Within r2SCAN, the La-Rh compound La₇Rh₆ [P6₃/m, no. 176] is found to have a bulk modulus of 61 GPa.